Computed values

a free-standing (111) film of 5 cation layers cut from monoclinic (P21/c) ZrO2 (with 4 × (O replaced by NH) on each face per 49 Å² cell) was studied in r2SCAN on r2SCAN+rVV10 geometries (remark: not checked against measurements), where its surface energy σ (mean of both faces, relative to the crystal and free NH3 and H2O at 0 K) equals 2.84 J m⁻², its total energy referenced to the monoclinic (P21/c) bulk crystal and isolated NH3 and H2O at T = 0 K equals 874.6 meV per cation and its reaction energy ΔE per replacement of O with NH on the pristine film, consuming NH3 and releasing H2O (negative if favourable) equals 1.153 eV.